crystal  space group  method  remark  highest optical phonon frequency at Γ [cm⁻¹]
Sc3Zn2Ga  P4/mmm  SevenNet-0 (machine-learned potential)  without LO-TO splitting  160
Pb2Zn2Se3Te  Pm  DFT (r2SCAN)  without LO-TO splitting  206